Q: What does r2SCAN meta-GGA give for CdFeSi5 in Ama2?
A: The enthalpy of formation is 0.32 eV per atom.